DFT results

α-quartz SiO2, As_Si–N_O, charge +1, spin 1/2, about C1 symmetry, nucleus: O with 2 Si at 1.60 to 1.63 Å, 2.76 Å from the atom with the most spin
functional: PBEsol on HSE06 geometries
isotropic ¹⁷O hyperfine coupling a: 0.08 MHz
axial ¹⁷O hyperfine coupling b (A∥ = a + 2b): -3.93 MHz
quadrupole coupling eQVzz/h of ¹⁷O: -4.80 MHz
net spin on the atom (in its Voronoi cell): 0.022 electrons

m-HfO2, Sn_Hf–V_O, charge -1, spin 1/2, on the O site with 3 Hf at a mean 2.08 Å, about C1 symmetry, nucleus: O with 3 Hf at 2.09 to 2.14 Å and 1 Sn at 2.44 Å, 2.44 Å from the atom with the most spin
functional: DFT-HSE06
isotropic ¹⁷O hyperfine coupling a: -63.2 MHz
axial ¹⁷O hyperfine coupling b (A∥ = a + 2b): -6.63 MHz
quadrupole coupling eQVzz/h of ¹⁷O: 0.43 MHz
field-gradient asymmetry η: 0.60
net spin on the atom (in its Voronoi cell): 0.058 electrons
net s spin on the atom (in its PAW sphere): 0.007 electrons

alpha-Al2O3 in R-3c, Ge on Al's site next to interstitial H, charge +1, spin 1/2, about C1 symmetry, nucleus: O with 3 Al at 1.85 to 1.96 Å and 1 Ge at 2.14 Å, 2.14 Å from the atom with the most spin
functional: DFT-HSE06
remark: this charge is never the stable one
isotropic ¹⁷O hyperfine coupling a: -69.2 MHz
axial ¹⁷O hyperfine coupling b (A∥ = a + 2b): -14.0 MHz
quadrupole coupling eQVzz/h of ¹⁷O: 2.34 MHz
field-gradient asymmetry η: 0.51
net spin on the atom (in its Voronoi cell): 0.085 electrons
net s spin on the atom (in its PAW sphere): 0.008 electrons

InGaZnO4 in P2/m, vacancy of In, Ga and Zn ordered in rows, charge -2, spin 1/2, on the In site with 6 O at a mean 2.19 Å, about Cs symmetry, nucleus: O with 1 Zn at 2.02 Å and 2 In at 2.23 Å, with the most spin
functional: DFT-HSE06
isotropic ¹⁷O hyperfine coupling a: -50.4 MHz
axial ¹⁷O hyperfine coupling b (A∥ = a + 2b): -133 MHz
quadrupole coupling eQVzz/h of ¹⁷O: -14.6 MHz
field-gradient asymmetry η: 0.03
net spin on the atom (in its Voronoi cell): 0.925 electrons
net s spin on the atom (in its PAW sphere): 0.013 electrons